Within r²SCAN, ScRh4ZnIn2 (No. 123) is found to have a mean interband ε2 from 800 to 2500 nm of 25. Ca2PdZn4Si3 (No. 115) was studied in r²SCAN, where its mean interband ε2 from 800 to 2500 nm equals 21. Within r²SCAN, Pd8Sb2P (No. 12) is found to have a mean interband ε2 from 800 to 2500 nm of 34. Within r2SCAN+rVV10, Ca2La4Sb3O2 (No. 139) is found to have a mean interband ε2 from 800 to 2500 nm of 12. Au7Zn3Ga (No. 12) was studied in r²SCAN, where its mean interband ε2 from 800 to 2500 nm equals 52. Within r²SCAN, BaIrAgGa2 (P4/mmm) is found to have a mean interband ε2 from 800 to 2500 nm of 2.8. ZrNbNiP (No. 11) was studied in r²SCAN, where its mean interband ε2 from 800 to 2500 nm equals 28. CaY2Zn (No. 123) was studied in r²SCAN, where its mean interband ε2 from 800 to 2500 nm equals 39. La4Ir3 (No. 166) was studied in r²SCAN, where its mean interband ε2 from 800 to 2500 nm equals 26. Rh3In2S2 (R-3m) was studied in r²SCAN, where its mean interband ε2 from 800 to 2500 nm equals 18. Within r²SCAN, La2Au4Al3Si (No. 115) is found to have a mean interband ε2 from 800 to 2500 nm of 27. Within r²SCAN, ordered Mo3Ge0.75Si0.25 (No. 47) is found to have a mean interband ε2 from 800 to 2500 nm of 37. Within r²SCAN, Ag2Au4Zn3 (C2/m) is found to have a mean interband ε2 from 800 to 2500 nm of 40. Within r²SCAN, Zr2Ni2Al (No. 127) is found to have a mean interband ε2 from 800 to 2500 nm of 40. HfWCr (No. 74) was studied in r²SCAN, where its mean interband ε2 from 800 to 2500 nm equals 38. ScCu2As2 (P-3m1) was studied in r²SCAN, where its mean interband ε2 from 800 to 2500 nm equals 9.2. RhCu5 (No. 65) was studied in r²SCAN, where its mean interband ε2 from 800 to 2500 nm equals 40. IrPt3 (P4/nmm) was studied in r²SCAN, where its mean interband ε2 from 800 to 2500 nm equals 79. Within r²SCAN, RuAuZn2 (No. 123) is found to have a mean interband ε2 from 800 to 2500 nm of 28. Sc5MgAs6 (No. 12) was studied in r²SCAN, where its mean interband ε2 from 800 to 2500 nm equals 13. Hf2AlBi3 (P-4m2) was studied in r²SCAN, where its mean interband ε2 from 800 to 2500 nm equals 23. Within r²SCAN, Sc6NbIn5 (No. 65) is found to have a mean interband ε2 from 800 to 2500 nm of 30. Hf6MnRu5 (No. 71) was studied in r²SCAN, where its mean interband ε2 from 800 to 2500 nm equals 14. Within r²SCAN, LaAuAl2 (Cmcm) is found to have a mean interband ε2 from 800 to 2500 nm of 30. Within r²SCAN, LaAu4Al8Si (P4mm) is found to have a mean interband ε2 from 800 to 2500 nm of 40. Sc4InS2 (Cmcm) was studied in r²SCAN, where its mean interband ε2 from 800 to 2500 nm equals 26. TbIr2B2 (Fddd) was studied in r²SCAN, where its mean interband ε2 from 800 to 2500 nm equals 18. CaCoIrB2 (I-4m2) was studied in r²SCAN, where its mean interband ε2 from 800 to 2500 nm equals 33. Within r²SCAN, SnSbF6 (Fm-3m) is found to have a mean interband ε2 from 800 to 2500 nm of 0.00. Hf4AuAl3 (Pmm2) was studied in r²SCAN, where its mean interband ε2 from 800 to 2500 nm equals 27. CaZrBi2 (No. 166) was studied in r2SCAN+rVV10, where its mean interband ε2 from 800 to 2500 nm equals 20. Within r²SCAN, ZrNbAs (No. 62) is found to have a mean interband ε2 from 800 to 2500 nm of 36.